Calculations on cubic CdS (100) on top of cubic CuBr (100), lattice match 2 with r2SCAN+rVV10 with HSE06 band edges (remark: not checked against measurements) yield a valence offset (film less substrate) of -1.30 eV and a conduction offset (film less substrate) of -1.38 eV.
With r2SCAN+rVV10, we obtain for a film of cubic HoN (100) on tetragonal Cu₂WS₄ (001) a work of separation of 0.51 J/m², a shortest distance across of 3.07 Å and an interface dipole of -0.74 eV.
Calculations on the Mg₅Ga₂/c-BN (001) interface with r²SCAN yield an interface energy of 3.68 J/m².
With r2SCAN+rVV10, we obtain for a film of cubic TbZn (111) on rhombohedral Sb₂Te₃ (0001) (remark: this method failed a lab check: work of separation) a work of separation of 2.63 J/m².
With dielectric-dependent PBE0, we obtain for the amorphous Y₀.₇Ca₀.₃O₁.₃₅/GaN interface (remark: a learned potential made the glass) a calculated insulator gap of 5.536 eV.
Calculations on Ir(001) on Ta3N5(110) (pseudobrookite structure) with r2SCAN+rVV10 with HSE06 band edges yield an electron barrier of 0.91 eV.
Calculations on amorphous Al₂O₃ covered by crystalline TaAlC₂, interfacial oxygen 7 nm⁻² with r²SCAN (remark: a learned potential made the glass; this method failed its lab check) yield an effective work function of 4.191 eV.
Calculations on the TaPd₃/3C-SiC (110) interface with r²SCAN yield an interface energy of 1.74 J/m².
Calculations on the Cd (101̄0)–1L-PdSe₂ interface with r2SCAN+rVV10 with HSE06 band edges (remark: this method failed a lab check: a barrier's change between two contacts, against spectra) yield an electron barrier of 0.663 eV and a hole barrier of 1.582 eV.
Calculations on the CoSi₂/Si (110) interface, with F segregation with r²SCAN yield an interface energy of 0.07 J/m².
Calculations on a film of cubic ZrO₂ (111) on 1L-SnS₂ with r2SCAN+rVV10 (remark: it rests on a soft mode; an idealized interface; this method failed its lab check) yield an inverse interface capacitance with relaxed ions of 4.6 m²/F and an added equivalent oxide thickness with relaxed ions of 1.6 Å.
Calculations on P6/mmm SrPd5(0001) on P63/mmc MoS2(0001) with r2SCAN+rVV10 (remark: this method failed a lab check: work of separation) yield a work of separation of 1.74 J/m².
Calculations on orthorhombic SrHfO₃ (010) on top of cubic Ge (100) with r2SCAN+rVV10 with dielectric-dependent hybrid r2SCAN band edges (remark: this method missed its lab check) yield a valence offset (film less substrate) of -4.11 eV and a conduction offset (film less substrate) of 2.09 eV. Experimentally, the interface of SrHfO3 with Ge has a valence band offset of 3.27 eV (Ge's edge is the higher).
Calculations on the amorphous Zr₀.₈Al₀.₂O₁.₃₈N₀.₃₅/GaN interface with r²SCAN (remark: a learned potential made the glass) yield an insulator density of 4.844 g/cm³ and an insulator's optical permittivity of 4.697.
Calculations on a film of cubic BaF₂ (111) on graphene with r2SCAN+rVV10 (remark: this method missed its lab check) yield an electronic permittivity of the film along the normal of 2.30.
With r2SCAN+rVV10 with HSE06 band edges, we obtain for cubic SrTiO₃ (100) on top of monoclinic InGa₃N₄ (010) [wurtzite (11-20)] a valence offset (film less substrate) of -1.15 eV and a conduction offset (film less substrate) of 0.00 eV.
With r2SCAN+rVV10, we obtain for a film of hexagonal Ru (101̄0) on tetragonal CuBS₂ (110) a shortest distance across of 2.04 Å and an interface dipole of 0.27 eV.
With r2SCAN+rVV10, we obtain for P63/mmc La(0001) on P-4m2 InGaP2(112) [zincblende (110)] (remark: this method failed a lab check: work of separation) a work of separation of 2.26 J/m².
With r2SCAN+rVV10 with HSE06 band edges, we obtain for the Cr (110)–1L-SnSe interface (remark: the sheet didn't stay whole; this method failed a lab check: a barrier's change between two contacts, against spectra) an electron barrier of 0.977 eV and a hole barrier of 0.569 eV.
Calculations on Ge_Si at the TiSi(001)/Si(111) interface (1.95 × 10¹⁴ atoms per square centimeter) with r²SCAN (remark: an idealized interface; this method failed its lab check) yield an electron barrier of 0.23 eV and a hole barrier of 0.54 eV.
Calculations on the CaGe/6H-SiC (0001̄) interface with r²SCAN yield an interface energy of 1.82 J/m².
With r2SCAN+rVV10 with HSE06 band edges, we obtain for the orthorhombic SrRuO₃ (100)/trigonal BaMg₂Sb₂ (101̄1) contact (remark: this method failed a lab check: a barrier's change between two metals on one substrate) an electron barrier of 1.10 eV and a hole barrier of 0.07 eV.
With r2SCAN+rVV10 with HSE06 band edges, we obtain for hexagonal WS₂ (0001) on top of monoclinic La₂Si₂O₇ (011) a valence offset (film less substrate) of 0.35 eV and a conduction offset (film less substrate) of -5.10 eV.
With r2SCAN with HSE06 band edges, we obtain for TiRe on GaN(0001) (remark: this method failed its lab check) an electron barrier of 0.38 eV and a hole barrier of 2.78 eV.
With r2SCAN+rVV10, we obtain for the PdBi₂–1L-SnS₂ interface a unrelaxed work of separation of 0.414 J/m², a spacing of 3.204 Å, a work function of the contact of 3.816 eV and a change of vacuum level on adding the sheet of 1.319 eV.
With r2SCAN+rVV10, we obtain for a film of rhombohedral PdCoO₂ (0001) on trigonal Ge₂Sb₂Te₅ (0001) a shortest distance across of 2.48 Å and an interface dipole of 0.11 eV.
Calculations on crystalline V on amorphous Al2O3 with 7 O/nm² between them with r²SCAN (remark: a learned potential made the glass; this method failed its lab check) yield an effective work function of 3.648 eV.
Calculations on the Ni₂B/Si (110) interface with r2SCAN with HSE06 band edges (remark: this method failed its lab check) yield an electron barrier of 0.57 eV and a hole barrier of 0.55 eV.
With r2SCAN with hybrid band edges, we obtain for the amorphous Ta₀.₉Sc₀.₁O₂.₄/GaN interface (remark: a learned potential made the glass; this method failed a lab check: barrier for electrons) an electron barrier of 1.258 eV.
Calculations on a film of cubic C (100) on tetragonal Pb₂ZrTiO₆ (110) [perovskite (100)] with r2SCAN+rVV10 yield a shortest distance across of 1.43 Å.
Calculations on the CoSi₂/Ge (110) interface with r²SCAN yield an interface energy of 1.35 J/m².
With r2SCAN+rVV10 with HSE06 band edges, we obtain for cubic Mg₂Si (111) on top of hexagonal CdSe (0001)A a valence offset (film less substrate) of 1.44 eV and a conduction offset (film less substrate) of 0.52 eV.